Computed values

According to RPBE, Cd2ZnS2Se [P3m1] has an average volume per atom of 26 Å³ per atom.
According to PBE+U, NaFe5O8 [R-3m] has an average volume per atom of 11 Å³ per atom.